Rh (elemental rhodium) (Fm3̄m), (111) cleavage through a layer of interstitial O, 4.0 O per nm² or 1 per 4 primitive cells of the plane, neutral cell, cut between atomic planes 2.19 Å apart by PBEsol on rescaled r²SCAN geometries (remark: not checked against measurements; may be of another magnetic state) => change in the relaxed work of separation per O atom (its segregation energy from the crystal to the new surface, negative if it embrittles) -3.51 eV, relative change in the relaxed work of separation (from the pure crystal's) -46.3 %, relaxed work of separation (both faces together) 2.63 J/m²